{"formula": "CaY5Te6", "sg": "No. 12", "xc": "r2SCAN+rVV10", "unscreened Drude ħω_p [eV]": 4.08, "lowest principal unscreened plasma frequency [eV]": 3.63, "position of the lowest plasmon resonance [eV]": 15.77, "localised surface plasmon Q factor (−ε_1/ε_2) for 633 nm light": 0.31, "solar absorptivity of the opaque material [%]": 46, "luminous transmittance T_lum for a 10 nm thin film [%]": 80}